First-principles data

1. Si4Se3S (C2, no. 5): HISS (remark: doubtful: it includes the strain energy of another functional's geometry) excess enthalpy over a mechanical mixture of C2/m SiS and C2/m SiSe 0.579 meV/atom
2. Si4SeS3 (C2, no. 5): r²SCAN+rVV10 excess enthalpy over a mechanical mixture of C2/m SiS and C2/m SiSe 0.879 meV/atom